TaAu in P4/mmm
functional: HSE12s
density of states within about 0.2 eV of the Fermi level: 0.529 states/eV per atom
mean Fermi velocity: 7.512 10⁵ m/s

Hf₃PdNi₂Al₃ (101̄0) surface in P6̄2m, 6.0 Å thin film
functional: PBEsol
density of states within about 0.2 eV of the Fermi level: 1.030 states/eV per atom